tetragonal MoRh8 in I4/mmm, No. 139 (-3% biaxial strain parallel to (001), zero out-of-plane strain) was studied in AM05, where its calculated bandgap energy equals 0.0 eV.